Crystal; Symmetry; Case; Functional; Workfunction [eV]
tetragonal ZnSc8Hf4Zr2N15(310); I4/m; -; r2SCAN; 2.09
tetragonal ScAg3(112); I4/mmm; -; r2SCAN; 4.11
tetragonal Sm3Ni2B2N3(110); I4/mmm; no spin; r2SCAN; 2.83
hexagonal CoAl6Si2(10-11); P-62m; no spin; r2SCAN; 4.23
cubic Zr2Ru6B(311); Fm-3m; -; PBEsol; 4.26
D019 Co3Pt(20-21); -; -; r2SCAN; 4.84
rhombohedral Sr2N(10-14); R-3m; -; r2SCAN; 2.32
monoclinic Mn5FeAs4(20-1); C2/m; -; r2SCAN; 4.24
InPb2Bi; P-6m2; (11-21) surface; r2SCAN+rVV10; 3.90
FeIn; P4/mmm; (101) surface; r2SCAN; 4.30
tetragonal ScZr4N4(001); I4/m; -; r2SCAN; 2.60
Ni4SiB; Pnma; (210) surface, no spin; r2SCAN; 5.05